Simulation summary

transition-state theory on optB88-vdW//r2SCAN+rVV10 predicts that the reaction Ru(PhEt)(Et-chd) → Ru(PhEt)* + Et-chd (with further changes of bonds; Ru(PhEt)(Et-chd) = (1-ethyl-1,4-cyclohexadiene)(ethylbenzene)ruthenium) on amorphous SiO2 with 4.1 OH per nm² (1.45 nm² cell, gas at 10 Pa) (remark: r2SCAN+rVV10 missed its lab check on sticking probabilities; a higher saddle may lie on the way; a lower path may exist; one patch of a glass that a learned potential made; other bonds change too; the adsorbed and transition states count from slightly different forms of the surface; the adsorbed product is no minimum; the products lie above the transition state; the slab has a lower form) has a log₁₀ of the net reaction rate per surface site (s⁻¹) at 150 °C, side reactions ignored of -4.3, a log₁₀ of the net reaction rate per surface site (s⁻¹) at 250 °C, side reactions ignored of -1.8, a log₁₀ of the net reaction rate per surface site (s⁻¹) at 350 °C, side reactions ignored of -1.8 and a log₁₀ of the net reaction rate per surface site (s⁻¹) at 450 °C, side reactions ignored of -1.8.

transition-state theory on rev-vdW-DF2//r2SCAN+rVV10 predicts that the reaction toluidine → C7H8N* + H* (by N-H scission; toluidine = p-toluidine) on clean Mo(110) surface (10 Pa gas pressure, 1.12 nm² cell) (remark: this method missed its lab check on sticking probabilities; assumes that the H is carried off; with estimated vibrations) has a log₁₀ of the net reaction rate per surface site (s⁻¹) at 150 °C, side reactions ignored of 3.6, a log₁₀ of the net reaction rate per surface site (s⁻¹) at 250 °C, side reactions ignored of 4.3, a log₁₀ of the net reaction rate per surface site (s⁻¹) at 350 °C, side reactions ignored of 4.3 and a log₁₀ of the net reaction rate per surface site (s⁻¹) at 450 °C, side reactions ignored of 4.3.